| Formula | Symmetry | System | Method | Result |
|---|---|---|---|---|
| Na2BaGeO4 | P213 | (111) surface | r2SCAN meta-GGA | surface energy σ 0.3 J/m2 |
| monoclinic Na$_2$AgIn$_3$ | Cm, #8 | - | r²SCAN+rVV10 | density 5.47 g/cc; decomposition energy (negative if stable) 44 meV/atom; cohesive energy per atom 2.39 eV per atom; density of states at the Fermi energy 0.30 per eV per atom |